Computed values

TASK on r²SCAN geometries predicts that Ge:Zn (Fd-3m, 3.12 at.% substitutional, N_Zn = 1.4×10²¹ cm⁻³) (neutral dopants arranged periodically, fixed undoped r2SCAN cell, without spin-orbit interaction, E$_{c}$ evaluated at L) (remark: the same calculation in HSE06 missed its lab check; the band edge that is followed isn't the host's outermost in this method) has a theoretical band gap change of the undoped host at the same hole concentration in a jellium background of 0.033 eV.
r2SCAN gives ZnSe:I (F-43m, N_I = 6.9×10²⁰ cm⁻³, 3.12% of Se sites) (neutral dopants in a periodic supercell, undoped r2SCAN lattice parameters, without SOC) (remark: the same calculation in HSE06 missed its lab check) a theoretical band gap change of the undoped host at the same electron concentration in a jellium background of -0.016 eV.
r2SCAN predicts that InSb:Be (F-43m, N_Be = 4.5×10²⁰ cm⁻³, 3.12% of In sites) (periodic dopant array, charge state q = 0, cell fixed to the undoped r2SCAN+rVV10 lattice, no SOC) (remark: the same calculation in HSE06 missed its lab check) has a theoretical band gap change of the undoped host at the same hole concentration in a jellium background of 0.004 eV, an optical band gap widening (undoped host, same hole concentration, jellium background) of 0.407 eV, an optical mass m$_{opt}$ with the acceptors replaced by host atoms and jellium at the same hole count of 0.377 m_0 and an unscreened plasma energy of the pristine host with as many holes and a uniform compensating background charge of 1.28 eV.
LAK on r²SCAN geometries gives Cl_O-doped α-Ga$_{2}$O$_{3}$ (R-3c) at 4.17% O-site occupancy (2.6×10^21 cm^-3) (neutral dopants in a periodic supercell, undoped r2SCAN lattice parameters, without SOC) (remark: the same calculation in HSE06 missed its lab check) a theoretical band gap change of the undoped host at the same electron concentration in a jellium background of -0.030 eV, an electron optical effective mass (undoped host, same electron concentration, jellium background) of 0.532 m_0 and an unscreened plasma energy ħω_p of the undoped host at the same electron density in jellium of 2.59 eV.